Calculated properties

BiSbSe2Te, two-dimensional structure, two monolayers stacked with a 180° twist, selenium above antimony
functional: PBE0@PBE
calculated smallest valence-to-conduction band gap at the same k-point: 1.540 eV

Ga2SeTe, two-dimensional structure, two monolayers in the same orientation, tellurium above selenium
functional: r²SCAN+rVV10
calculated smallest valence-to-conduction band gap at the same k-point: 1.245 eV

molybdenum(IV) telluride (MoTe2), two-dimensional structure
functional: HSE06@PBE
remark: doubtful: the step to a band edge, which was taken from another method's bands, may not hold here
calculated smallest valence-to-conduction band gap at the same k-point: 1.739 eV

HfSe2, sheet, two layers, parallel, Se over Se
functional: PBE0@PBE
calculated smallest valence-to-conduction band gap at the same k-point: 3.083 eV

tin(IV) selenide (SnSe2), two-dimensional structure, two monolayers in the same orientation, selenium above tin
functional: HSE06@PBE
calculated smallest valence-to-conduction band gap at the same k-point: 1.526 eV

gallium(II) selenide (GaSe), two-dimensional structure, 2L, θ = 180°, Se-over-hollow registry
functional: r²SCAN+D3(BJ)
calculated smallest valence-to-conduction band gap at the same k-point: 2.054 eV

BiSbSeTe2, two-dimensional structure
functional: HSE06@PBE
calculated smallest valence-to-conduction band gap at the same k-point: 1.346 eV

gallium monosulfide (GaS), two-dimensional structure, two monolayers in the same orientation, sulfur above gallium
functional: HSE06@PBE
calculated smallest valence-to-conduction band gap at the same k-point: 3.016 eV

platinum(IV) sulfide (PtS2), two-dimensional structure, 180°-twisted bilayer, S-on-S stacking
functional: PBE+D3(BJ)
calculated smallest valence-to-conduction band gap at the same k-point: 1.512 eV

SSeW, two-dimensional structure, 2L, θ = 180°, Se-over-hollow registry
functional: DFT-PBE
calculated smallest valence-to-conduction band gap at the same k-point: 1.155 eV

SnS2, sheet
functional: hybrid DFT (HSE06)
calculated smallest valence-to-conduction band gap at the same k-point: 2.712 eV

IPZn2, two-dimensional structure, two monolayers in the same orientation, iodine above phosphorus
functional: hybrid DFT (HSE06)
calculated smallest valence-to-conduction band gap at the same k-point: 1.603 eV

InTe, sheet, two layers, turned 180°, Te over In
functional: hybrid DFT (HSE06)
calculated smallest valence-to-conduction band gap at the same k-point: 1.731 eV

SeTeW, two-dimensional structure, two monolayers stacked with a 180° twist, tellurium above tungsten
functional: rVV10
calculated smallest valence-to-conduction band gap at the same k-point: 0.926 eV

tungsten disulphide (WS2), two-dimensional structure
functional: r²SCAN+rVV10
calculated smallest valence-to-conduction band gap at the same k-point: 1.975 eV

AsCd2I, two-dimensional structure, two monolayers in the same orientation, iodine above arsenic
functional: HSE06@PBE
calculated smallest valence-to-conduction band gap at the same k-point: 0.765 eV

MoSSe, two-dimensional structure, bilayer, parallel stacking, S above a hollow site
functional: HSEsol
calculated smallest valence-to-conduction band gap at the same k-point: 1.550 eV

Bi2SeTe2, two-dimensional structure
functional: HSEsol
calculated smallest valence-to-conduction band gap at the same k-point: 1.770 eV

zirconium(IV) sulfide (ZrS2), two-dimensional structure, bilayer, parallel stacking, S above subsurface S
functional: hybrid DFT (HSE06)
calculated smallest valence-to-conduction band gap at the same k-point: 2.529 eV

molybdenum(IV) sulfide (MoS2), two-dimensional structure, 180°-twisted bilayer, S-on-S stacking
functional: non-SCC DFTB+LJ (tight binding)
calculated smallest valence-to-conduction band gap at the same k-point: 2.216 eV

tungsten(IV) selenide (WSe2), two-dimensional structure, 180°-twisted bilayer, Se-on-Se stacking
functional: LDA (VWN)
calculated smallest valence-to-conduction band gap at the same k-point: 1.683 eV

bismuth(III) telluride (Bi2Te3), two-dimensional structure, bilayer, parallel stacking, Te above subsurface Te
functional: PBE+D3(BJ)
calculated smallest valence-to-conduction band gap at the same k-point: 0.574 eV

Tl2O, sheet, two layers, turned 180°, Tl over a deeper Tl
functional: HSE06@PBE
calculated smallest valence-to-conduction band gap at the same k-point: 1.298 eV

indium(II) sulfide (InS), two-dimensional structure
functional: hybrid DFT (HSE06)
calculated smallest valence-to-conduction band gap at the same k-point: 2.833 eV

platinum(IV) selenide (PtSe2), two-dimensional structure, two monolayers in the same orientation, selenium above platinum
functional: DFT (LDA)
calculated smallest valence-to-conduction band gap at the same k-point: 1.041 eV

Sb2SnTe4, two-dimensional structure
functional: HSE06@PBE
calculated smallest valence-to-conduction band gap at the same k-point: 0.941 eV

GaInSSe, two-dimensional structure, two monolayers stacked with a 180° twist, selenium above gallium
functional: PBEsol+D3
calculated smallest valence-to-conduction band gap at the same k-point: 1.218 eV

SSeSn, two-dimensional structure, two monolayers stacked with a 180° twist, sulfur above selenium
functional: DFT-PBE
calculated smallest valence-to-conduction band gap at the same k-point: 1.011 eV